DFT results

Task: estimate the r2SCAN meta-GGA result for Cs2SrCeO4 (cesium strontium cerium oxide) [P2/m].
Answer: electron effective mass along [010] 14 mₑ

Q: What does r2SCAN+rVV10 give for EuAl2Br8 (europium aluminum bromide) [P2/c]?
A: The effective electron mass at 2° to the c direction is 0.31 mₑ, the electron effective mass along [010] is 0.46 mₑ and the m_e* at 2° from the (100) plane normal is 0.99 mₑ.

Task: estimate the r2SCAN meta-GGA result for Cd2(SeO4)(OH)2 [C2/c].
Answer: electron effective mass along [010] 0.36 mₑ, conduction-band effective mass normal to the (001) plane 0.38 mₑ and electron effective mass along [100] 0.40 mₑ

Task: estimate the r2SCAN+rVV10 result for C7H13Cl2Mo2NO6 [P-1].
Answer: effective mass of electrons at an angle of 24° to [110] 17 mₑ, electron effective mass at 21° from the a axis 27 mₑ and conduction-band effective mass at 14° from the normal to the (001) plane 34 mₑ

Q: What does r2SCAN meta-GGA give for ZnSn(SO4)2 [R-3]?
A: The m_e* in the ab plane is 0.94 mₑ and the electron m* (∥ c) is 1.5 mₑ.

Q: What does r2SCAN meta-GGA give for Rb3Ca2H4F3 [Immm]?
A: The electron effective mass along [100] is 0.69 mₑ and the electron effective mass along [010] is 0.73 mₑ.

Task: estimate the r2SCAN+rVV10 result for C12H19O4P [P21].
Answer: electron effective mass at 3° from the a axis 4.8 mₑ, electron effective mass along [010] 6.0 mₑ and conduction-band effective mass at 3° from the normal to the (001) plane 20 mₑ

Q: What does r2SCAN+rVV10 give for RbSnS4 [P21/c]?
A: The electron effective mass along [010] is 1.6 mₑ, the effective mass of electrons at an angle of 18° to [101] is 2.4 mₑ and the effective mass of electrons at an angle of 7° to [10−1] is 3.0 mₑ.